First-principles data

With HISS, we obtain for N on C's site with added H near the interface of SiO2 on the polar faces of 4H-SiC (3.9 Å into the 4H-SiC from interface 1, the Si face, (0001), of 4H-SiC against SiO2) (remark: one site in one model; a metastable level in HSE06; the passivant doesn't stay bonded at the defect; its depth differs with its charge; the same calculation in HSE06 missed its lab check) a (+2/+1) charge transition level above the VBM of 4H-SiC of 2.02 eV. With HISS, we obtain for a substitutional P at the Si dangling-bond site (three C neighbours) near the interface between Al₂O₃ and 4H-SiC(0001) (0.9 Å into the 4H-SiC from interface 1, the Si face, (0001), of 4H-SiC against Al2O3) (remark: one site in one model; one charge is only metastable; the same calculation in HSE06 missed its lab check) a (0/-1) charge transition level above the VBM of 4H-SiC of 4.56 eV, a (0/-2) charge transition level above the VBM of 4H-SiC of 4.22 eV and a (-1/-2) charge transition level above the VBM of 4H-SiC of 3.88 eV.